[r²SCAN+rVV10] Sb2GaP2As in Cm, No. 8, atomically thin sheet, 1L nanosheet (remark: doubtful): electron affinity = 3.7 eV
[LAK] (100) GeSi5 surface in Imm2, No. 44, 3.9 Å thick hydrogen-passivated film: electron affinity = 2.7 eV